Calculated properties

1. Sc3RhIn2 (P4/mmm): MACE-MPA-0 (machine-learned potential) lowest optical phonon frequency at Γ (imaginary shown as negative) 65.38 cm^-1
2. CdCoOS (P4/nmm, tetragonal): WC (remark: doubtful: it includes the strain energy of another functional's geometry) ΔEf -0.51 eV per atom